First-principles data

We ran r²SCAN+rVV10 on the band of the bend of OH bonded to Si (mixed with the Si-O stretch of OH bonded to Si; motion of the slab's own bonds; one mode per cell) at the reacting site before the step O-H* + Si(nPr)Cl3 → O-SiCl3* + C3H8 on α-cristobalite SiO2(101) surface with 4.9 single silanol groups per nm² (slab model with a cell area of 1.6 nm²) (remark: such values missed their lab check in r2SCAN+rVV10) and found that its harmonic frequency is 983 cm⁻¹.
When the aqueous conversion of [Zr(C3H7NO2)(OH)4(H2O)] (distorted octahedral, singlet, ligand bound by 1 carboxyl O, protonated at amine N) to [Zr(C3H6NO2)(OH)3(H2O)] (octahedral, singlet, ligand bound by 1 amine N and 1 carboxyl O) (balanced by liquid water; ligand, in any protonation state: β-alaninate) is calculated with LC-ωPBE-D3(BJ)/SMD//B3LYP-D4 with no outer waters (remark: not checked against measurements), the standard Gibbs energy change (ΔG°, 25 °C) is -13.5 kJ/mol.
When a C atom (bonded to H, O and 2 C) of intact adsorbed iPrOH on clean Al(111) (adsorbed at a surface density of 0.91 × 10¹⁴ per cm²) is calculated with r²SCAN+rVV10, the C-H bond distance is 1.09 Å, the C-O bond distance is 1.47 Å, the r(C-C) is 1.51 Å and the perpendicular height above the outermost heavy atom of the adsorbate-free substrate is 3.3 Å.
When tetragonal (P42/nmc) ZrO2 with Sc on 12.5% of the cation sites and compensating vacancies on 3.12% of the O sites (clamped to the polar phase's (111) plane at -2% biaxial strain, in its own lowest orientation, one quasi-random Zr28Sc4O62 cell) is calculated with PBEsol (remark: the same calculation in r2SCAN+rVV10 missed its lab check), the energy relative to the antipolar Pbca film is -31.9 meV per formula unit.
When Tc substituting for In in bixbyite diindium trioxide (Ia-3) (6-coordinate In site, mean In–O bond length 2.18 Å, spin-only moments 2 μB (charge +2) and 3 μB (charge +1), charge +2 in a higher-lying local minimum) is calculated with DD-r²SCAN (remark: the host also self-traps holes; from an extrapolated curve; such barriers missed their lab check, and real ones can be far lower), the Eb,p (classical, CC diagram, q = +1 before capture) is 0.02 eV.
When the vacancy-Ti pair (V_N–Ti_Si) in beta-trisilicon tetranitride (lowest formation energy configuration for each q) is calculated with HSE06 (remark: the supercell may bias an open shell's anisotropy; not checked against measurements), the algebraically smallest eigenvalue of Pij, the elastic dipole tensor, in the 0 charge state (positive if the crystal expands) is -1.1 eV, the median of the three elastic dipole tensor eigenvalues for the defect with charge 0 (positive when the crystal tends to expand) is 2.6 eV and the maximum eigenvalue of the elastic dipole tensor Pij for q = 0 (positive = expansive) is 4.9 eV.
We ran PBEsol on HSE06 geometries on W substituting for Ge in rutile germanium(IV) oxide (P42/mnm) (charge +1, spin 1/2, about D2h symmetry, nucleus: Ge with 6 O at 1.85 to 1.92 Å, 2.95 Å from the atom with the most spin, mean of 2 alike) and found that its ∫(ρ↑ − ρ↓) dV over the atom's Voronoi cell is 0.028 electrons.
We ran DD-r²SCAN on the Y-Cl pair (Y_Al–Cl_O) in α-aluminum(III) oxide (lowest formation energy configuration for each q) (remark: the supercell may bias an open shell's anisotropy; not checked against measurements) and found that its gradient of formation energy against tensile biaxial strain, (001) plane, charge +2, p-type limit (EF at VBM) is -591 meV/%, its strain sensitivity of the defect formation energy under [100] uniaxial tensile stress, signed minimum over orientations (q = +2, Fermi level at VBM) is -237 meV/% and its max. dE_f/dε over orientations (uniaxial stress ∥ [100], tensile ε > 0, q = +2, EF = E_VBM) is -155 meV/%.
When one He atom in LaAlO3 glass (most stable location in one simulation box, center-to-nearest-atom distance in undisturbed glass: 2.49 Å, shortest contact: He···O 2.57 Å) is calculated with r²SCAN on r²SCAN+rVV10 geometries (remark: not checked against measurements; a learned potential made the glass; a lower site may be missing), the solution energy (relative to the free gas, negative if bound) is 0.26 eV.
We ran r2SCAN on one impact of a neutral 50 eV Xe atom on p(2×2) asymmetric-dimer model of clean Si(100) (normal incidence, impact parameter 1.79 Å to a topmost Si and 0.84 Å to a second Si 1.4 Å below the top, T = 0 K, at maximum force on the projectile) (remark: not checked against measurements; one trajectory, not a mean) and found that its potential energy V (zero for the slab at rest with the projectile far away) is 10.98 eV.
We ran HSE06 on r²SCAN geometries on an O atom (bonded to 3 Ga; 2.60 Å from the defect) at an O vacancy holding two H (charge 0; as two H on metals; the missing O was bonded to 3 Ga; nearest metals Ga at 1.9 Å, Ga at 2.2 Å, Ga at 2.6 Å, Ga at 2.7 Å and Ga at 2.9 Å) in amorphous Ga2O3 (remark: such values missed their lab check; a learned potential made the glass) and found that its ¹⁷O C_Q is 6.15 MHz.
We ran r²SCAN on HSE06 geometries on the Li-Li pair (Li_Zn–Li_Zn) in indium gallium zinc oxide (P2/m) (Ga and Zn ordered in rows, charge -1, spin 1/2, about Cs symmetry, nucleus: O with 2 Ga at 1.86 to 2.12 Å and 2 Zn at 2.03 Å, 2.67 Å from the atom with the most spin) and found that its CQ(¹⁷O) is -2.63 MHz and its ∫(ρ↑ − ρ↓) dV over the atom's Voronoi cell is 0.048 electrons.
When the reaction Al-O + HCl → Al-Cl + H-O of one molecule with one Al-O bond in Al2SiO5 glass (encounter complex at a typical 1.81 Å bond, attacked Al 4-fold coordinated by O, leaving O bound to 1 Si and 2 Al at 112° and 122° to the bond) is calculated with r²SCAN+rVV10 (remark: a learned potential made the glass; other bonds change too), the Al–O distance for the scissile bond (attacked to departing atom) is 1.81 Å, the interatomic distance from the attacked Al center to the Cl of the reacting molecule is 4.59 Å, the Cl(molecule)–H(transferred) distance is 1.33 Å and the distance d(O–H) between the leaving and transferred atoms is 5.40 Å.
When the gas-phase adduct of Ta(CH3O)5 with HCl preceding protonolysis to Ta(CH3O)4Cl and CH3OH (S = 0) is calculated with r²SCAN-D4//ωB97X-D3(BJ) (remark: not checked against measurements), the relative enthalpy ΔH at 298 K (isolated reactants taken as zero) is -32.5 kJ/mol.
When Si on Hf's site near the interface of monoclinic HfO2(001) on amorphous SiO2 (distance from interface 1 into m-HfO2: 5.8 Å, site bonded to 7 oxygen atoms) is calculated with HSE06 (remark: one site in one model; this method missed its lab check), the height of the 0/-1 charge-state transition level above the valence band maximum of monoclinic HfO2 is 4.93 eV, the ε(0/-1) below the conduction band minimum of monoclinic HfO2 is 0.75 eV, the 0/-1 CTL referenced to the VBM of amorphous SiO2 is 5.49 eV, the EC − Et (0/-1, a-SiO2) is 1.98 eV, the height of the -1/-2 charge-state transition level above the valence band maximum of monoclinic HfO2 is 4.95 eV and the ε(-1/-2) below the conduction band minimum of monoclinic HfO2 is 0.74 eV.
When the reaction AlH(CH3)2* → AlH(CH3)* + CH3* on Al-terminated θ-CuAl2(001) precovered with 9.6 Cl per nm² (1.46 nm² cell) is calculated with r²SCAN+rVV10//rev-vdW-DF2 (remark: the same calculation in rev-vdW-DF2 missed its lab check on clean surfaces' barriers; the layer has a lower arrangement that the search missed; the barrier may be too high, as the path starts above the reactants' lowest state; the surface itself rearranges; the layer rearranges into a higher form than its reference, and a lower one may exist; may include a further rebuilding of the surface; it binds differently on the clean surface), the transition-state energy relative to that on the clean surface, both referenced to the gas phase is 1.53 eV.